harmonic transition-state theory on r2SCAN+rVV10//rev-vdW-DF2 predicts that the reaction NH3* → NH2* + H* on Ru(0001) (remark: the same calculation in rev-vdW-DF2 missed its lab check on barriers) has a decadic logarithm of the forward rate coefficient in s⁻¹ at 200 °C of 0.7, a decadic logarithm of the forward rate coefficient in s⁻¹ at 300 °C of 2.8, a decadic logarithm of the forward rate coefficient in s⁻¹ at 400 °C of 4.2, a base-10 logarithm of the per-site reverse rate constant in s⁻¹ at 300 °C and unit coverages of 0.5 and a log10 of the reaction probability per gas-surface collision at 300 °C of -1.9.
harmonic transition-state theory on RPBE//rev-vdW-DF2 predicts that the decomposition of surface-bound CF₃C(O)CO to surface-bound CC(CF₃)O and oxygen adatom on Rh(211) has a decadic logarithm of the forward rate coefficient in s⁻¹ at 200 °C of 3.1, a decadic logarithm of the forward rate coefficient in s⁻¹ at 300 °C of 4.8, a decadic logarithm of the forward rate coefficient in s⁻¹ at 400 °C of 6.0 and a base-10 logarithm of the per-site reverse rate constant in s⁻¹ at 300 °C and unit coverages of 1.2.
harmonic transition-state theory on RPBE//rev-vdW-DF2 predicts that the reaction CH3CCHC(CH)O* → CH3CCHC(C)O* + H* on Mo(321) has a decadic logarithm of the forward rate coefficient in s⁻¹ at 200 °C of 10.4, a decadic logarithm of the forward rate coefficient in s⁻¹ at 300 °C of 10.9, a decadic logarithm of the forward rate coefficient in s⁻¹ at 400 °C of 11.2 and a base-10 logarithm of the per-site reverse rate constant in s⁻¹ at 300 °C and unit coverages of 2.9.
harmonic transition-state theory on RPBE//rev-vdW-DF2 gives *CH₃N(CH₃)CH₂CHN(CH₂)CH₂ → *CH₂CHN(CH₂)CH₂ + *N(CH₃)₂ on the Si-terminated (111) facet of NiSi₂ a decadic logarithm of the forward rate coefficient in s⁻¹ at 200 °C of 0.7, a decadic logarithm of the forward rate coefficient in s⁻¹ at 300 °C of 2.8, a decadic logarithm of the forward rate coefficient in s⁻¹ at 400 °C of 4.3 and a base-10 logarithm of the per-site reverse rate constant in s⁻¹ at 300 °C and unit coverages of -5.4.